Ca2IrO4 in Cmmm
functional: r2SCAN
unit-cell parameter a: 6.764 Å
lattice constant b: 9.109 Å
length of lattice vector c: 3.243 Å

Sc8AgGa2 in C2/m, (110) surface, 8.9 Å film
functional: HSE12
E_vac − EF: 3.27 eV